bixbyite In2O3, nitrogen-silicon pair (N_O–Si_In), charge +3, C1 symmetry, local vibrational mode: the highest of 6, mainly a stretch of O-N | DFT-r2SCAN (remark: its lab check passed, but had no case like this) | harmonic wavenumber 1073 cm⁻¹ | harmonic wavenumber after ¹⁴N → ¹⁵N isotopic substitution at the defect N atom 1053 cm⁻¹ | harmonic frequency ω with an O atom 1.37 Å away from the defect's N labeled as ¹⁸O instead of ¹⁶O 1046 cm⁻¹
gaseous WClBr2⁺, triplet, cation of: dibromochlorotungsten | PBE0-D3(BJ)//ωB97X-D3(BJ) (remark: the singlet is spin-contaminated, so the true gap may differ much; a ground state's spin is unsure) | electronic energy of the singlet state with respect to the triplet state 0.15 eV
gas-phase ion-pair process e⁻ + AsH(NH2) → AsH⁺ + NH2⁻ + e⁻ | CCSD(T)//ωB97X-D3(BJ) (remark: not checked against measurements) | thermodynamic threshold (T = 0 K) 11.51 eV
bare TiN(100) compared with a-Si3N4 terminated by 4.3 NH2 and 4.3 NH groups per nm², initial uptake of RuO4 after the inhibitor thiophene (100 Pa; a full layer wherever it stays), precursor at 10 Pa | transition-state theory on rev-vdW-DF2//r2SCAN+rVV10 (no better than guessing on published processes) (remark: this method missed its lab check on sticking probabilities; first steps on ideal surfaces, not a film's selectivity; one patch of a glass that a learned potential made; the limits are for a further step that takes 1 s or no time; the slab has a lower form; this approach missed its lab check on selectivity) | lower-bound log₁₀ uptake-rate ratio, TiN(100)/Si3N4, at 350 °C 7.8 | upper bound on log10(r_TiN(100)/r_Si3N4) at 350 °C 10.1